DFT results

Calculations on Mn₈Ni₉Al₁₈Sb (C2/m) with r2SCAN yield a shear modulus G of 67 GPa and an elastic modulus of 169 GPa. With r2SCAN, we obtain for Li₂Mn₂C₁₂O₁₂·2H₂O (P2₁/c) a shear modulus G of 18 GPa and an elastic modulus of 47 GPa. With r2SCAN, we obtain for BaAgTe2 (P4/nmm) a shear modulus G of 13 GPa and an elastic modulus of 35 GPa. With r2SCAN, we obtain for Sc2Ni3IrGe4 (P4mm) a shear modulus G of 31 GPa and an elastic modulus of 87 GPa. With r2SCAN+D4, we obtain for LiPt₂Bi₄ (R-3m) a shear modulus G of 19 GPa and an elastic modulus of 51 GPa. Calculations on Ba₃Sc(CO₃)F₇ (Cmcm) with r2SCAN+rVV10 yield a shear modulus G of 24 GPa and an elastic modulus of 65 GPa. With LDA, we obtain for Ta₄N₅ (I4/m) a shear modulus G of 194 GPa and an elastic modulus of 487 GPa. Calculations on magnesium pyrovanadate (P-1) with r2SCAN yield a shear modulus G of 44 GPa and an elastic modulus of 113 GPa.